Sn(110) covered by NdSe(100) by r²SCAN+rVV10 → work of separation 1.23 J m-2, minimum distance across the interface d_min 3.18 angstrom, work function of NdSe minus that of Sn -1.89 eV
AlB2-type YSi2(10-11) covered by Bi3Se4(0001) by r²SCAN+rVV10 → work of separation 0.839 J m-2, minimum distance across the interface d_min 2.74 angstrom, work function of Bi3Se4 minus that of YSi2 0.551 eV
NiF2(110) covered by Si(110), lattice match 2 by r²SCAN+rVV10 → work of separation 1.50 J m-2, minimum distance across the interface d_min 1.75 angstrom, interface dipole Δ -0.622 eV
ZrSe3(001) covered by rhombohedral Ga2O3(01-12) by r²SCAN+rVV10 → work of separation 0.419 J m-2, minimum distance across the interface d_min 2.91 angstrom, interface dipole Δ 0.654 eV
CaSe(100) covered by Rb2HgO2(001) by r²SCAN+rVV10 → work of separation 0.494 J m-2, minimum distance across the interface d_min 2.64 angstrom, interface dipole Δ -3.75 eV
CuNbO3(021) covered by BaHCl(101) by r²SCAN+rVV10 → work of separation 0.933 J m-2, minimum distance across the interface d_min 1.60 angstrom, interface dipole Δ -0.726 eV
Pm-3m HoHg(110) on P-4m2 HgCdTe2(112) [zincblende (110)] by r²SCAN+rVV10 (remark: this method failed a lab check: work of separation) → work of separation 1.53 J m-2
Gd3BiO3(001) covered by CaF2(111) by r²SCAN+rVV10 → work of separation 0.725 J m-2, minimum distance across the interface d_min 2.29 angstrom, interface dipole Δ 0.299 eV